formula; case; functional; remark; isotropic ²⁹Si hyperfine coupling a [MHz]; axial ²⁹Si hyperfine coupling b (A∥ = a + 2b) [MHz]
Si (elemental silicon); interstitial Y, charge +1, spin 1, about C3v symmetry, nucleus: Si with 4 Si at 2.33 to 2.50 Å and 1 Y at 2.87 Å, 2.87 Å from the atom with the most spin, mean of 3 alike; r²SCAN on HSE06 geometries; "the ground state is unsure; the isotropic part lacks core polarization"; -5.51; -5.12